## InS, ultrathin sheet
HSE06@PBE results
calculated largest gap near EF: 2.558 eV
calculated E_gap (HOMO-LUMO): 2.558 eV

## In3Ga3S2Se4 (space group Cm)
PBE+D3(BJ) results
average layer-to-layer distance: 8.074 Å